DFT results

formula & space group & method & E$_{form}$ [eV per atom] \\
\hline
Ba4As & Fdd2 & r²SCAN+rVV10 & -0.63 \\
La8PtAu2 & C2/m & DFT-r2SCAN & -0.56 \\
ordered IrSn$_{0.5}$Si$_{0.5}$ & Pmmn & DFT-r2SCAN & -0.54 \\
VBr$_2$·2H$_2$O & C2/m & r²SCAN+U+rVV10 & -1.15 \\
double perovskite Sr2CdWO6 & No. 14 & DFT-r2SCAN & -2.63 \\
BaCaPt$_8$B$_2$ & P6/mmm & DFT-r2SCAN & -0.72 \\
Li2W(PO4)2 & P21/c & r²SCAN+U & -2.45 \\
Nb$_6$FeRu & I4/mmm & DFT-r2SCAN & -0.09 \\